- 4H-SiC (space group P63mc), vacancy of Si next to interstitial F, 4H polytype, charge 0, spin 3/2, on the hexagonal site of Si, about Cs symmetry: r²SCAN on HSE06 geometries (remark: a state with opposed spins is lower; not HSE06's ground state) combined contribution of all carbon atoms to the net spin magnetisation 2.72 electrons, combined contribution of all fluorine atoms to the net spin magnetisation 0.13 electrons, combined contribution of all silicon atoms to the net spin magnetisation 0.15 electrons
- monoclinic HfO₂ (space group P2₁/c), C-N pair (C_O–N_O), q = +2, S = 1/2, 3-fold and 3-fold coordinated O sites with mean Hf–O distances of 2.08 and 2.08 Å, approximate C1 symmetry: PBEsol on HSE06 geometries combined contribution of all carbon atoms to the net spin magnetisation 0.38 electrons, combined contribution of all hafnium atoms to the net spin magnetisation 0.25 electrons, combined contribution of all nitrogen atoms to the net spin magnetisation 0.20 electrons, combined contribution of all oxygen atoms to the net spin magnetisation 0.17 electrons